A Zn vacancy defect in zincblende zinc sulfide (net magnetization 0 μB (q = 0), 1 μB (q = -1)) was studied in HISS (remark: one charge is never the lowest (negative U); one vibration describes it poorly; from an extrapolated curve; such values missed their lab check), where its Huang–Rhys factor S for relaxation in charge state 0 from the geometry of charge state -1 equals 42.
H in an interstitial position in alpha-quartz germanium dioxide [#152] (net magnetization 1 μB (q = 0), 0 μB (q = -1)) was studied in HISS (remark: one charge is never the lowest (negative U); one vibration describes it poorly; such values missed their lab check), where its Huang–Rhys factor S for relaxation in charge state 0 from the geometry of charge state -1 equals 150, its effective vibrational energy ħΩ of the charge 0 state along the 0/-1 configuration coordinate equals 18 meV, its Huang–Rhys factor S for relaxation in charge state -1 from the geometry of charge state 0 equals 70, its effective vibrational energy ħΩ of the charge -1 state along the 0/-1 configuration coordinate equals 26 meV and its PL band width W(0 K) for hole capture by the -1 state equals 0.54 eV.
Within r²SCAN, N on O's site in monoclinic ZrO2 [P21/c] (on the O site with 3 Zr neighbours at a mean 2.09 Å, net spin 0 μB at charge +3 and 1 μB at charge +2, in a metastable form at charge +2) (remark: one charge is never the lowest (negative U); the spin is unsure; a lower electronic state was found; one vibration describes it poorly; from an extrapolated curve; such values missed their lab check) is found to have a Huang–Rhys factor S for relaxation in charge state +2 from the geometry of charge state +3 of 100.
Ni at the La position in hexagonal lanthanum oxide (net magnetization 5 μB (q = +2), 4 μB (q = +1)) was studied in DD-r2SCAN (remark: the same atoms are lower as another defect; the spin is unsure; one vibration describes it poorly; such values missed their lab check), where its Huang–Rhys factor S for relaxation in charge state +2 from the geometry of charge state +1 equals 51, its effective vibrational energy ħΩ of the charge +2 state along the +2/+1 configuration coordinate equals 16 meV, its Huang–Rhys factor S for relaxation in charge state +1 from the geometry of charge state +2 equals 55, its effective vibrational energy ħΩ of the charge +1 state along the +2/+1 configuration coordinate equals 20 meV and its 0 K emission peak width (FWHM) for capture of a CBM electron by the +2 charge state equals 0.44 eV.
Re at the Ga position in beta-gallium oxide (4-fold O-coordinated Ga site, mean distance 1.84 Å, total magnetic moment 0 μB for q = +4 and 1 μB for q = +3, metastable configuration for q = +3) was studied in r²SCAN (remark: one vibration describes it poorly; such values missed their lab check), where its Huang–Rhys factor S for relaxation in charge state +4 from the geometry of charge state +3 equals 45, its effective vibrational energy ħΩ of the charge +4 state along the +4/+3 configuration coordinate equals 20 meV, its Huang–Rhys factor S for relaxation in charge state +3 from the geometry of charge state +4 equals 86, its effective vibrational energy ħΩ of the charge +3 state along the +4/+3 configuration coordinate equals 15 meV and its 0 K emission peak width (FWHM) for capture of a CBM electron by the +4 charge state equals 0.40 eV.
Si on Al's site next to a vacancy of N in wurtzite AlN [P63mc] (net spin 0 μB at charge -2 and 1 μB at charge -3) was studied in r²SCAN (remark: one charge is never the lowest (negative U); one vibration describes it poorly; such values missed their lab check), where its Huang–Rhys factor S for relaxation in charge state -2 from the geometry of charge state -3 equals 22, its effective vibrational energy ħΩ of the charge -2 state along the -2/-3 configuration coordinate equals 38 meV, its Huang–Rhys factor S for relaxation in charge state -3 from the geometry of charge state -2 equals 28, its effective vibrational energy ħΩ of the charge -3 state along the -2/-3 configuration coordinate equals 34 meV and its PL band width W(0 K) for hole capture by the -3 state equals 0.40 eV.
Within HISS, S at the O position in HZO (HfZrO<sub>4</sub>) [#7] (on the O sublattice with 2 Hf and 1 Zr neighbours, average bond length 2.11 Å, total magnetization 0 μB for q = +2 and 1 μB for q = +1, in a metastable structure at q = +1) (remark: a lower electronic state was found; one charge is never the lowest (negative U); one vibration describes it poorly; such values missed their lab check) is found to have a Huang–Rhys factor S for relaxation in charge state +2 from the geometry of charge state +1 of 50, an effective vibrational energy ħΩ of the charge +2 state along the +2/+1 configuration coordinate of 61 meV, a Huang–Rhys factor S for relaxation in charge state +1 from the geometry of charge state +2 of 100 and an effective vibrational energy ħΩ of the charge +1 state along the +2/+1 configuration coordinate of 28 meV.